Cu3Au-type Au₃Li by GGA-PBEsol → mean Fermi velocity 8.178 10⁵ m/s, shear modulus (Hill average) 34.57 GPa, Young's modulus (Hill average) 95.18 GPa, elastic constant C11 158.0 GPa, elastic constant C12 113.5 GPa, elastic constant C44 46.44 GPa
Pd1 Se1 Te1 [P3m1, trigonal], +3% biaxial (0001) strain at constant perpendicular cell length by PBE+D2 (remark: doubtful) → mean Fermi velocity 5.619 10⁵ m/s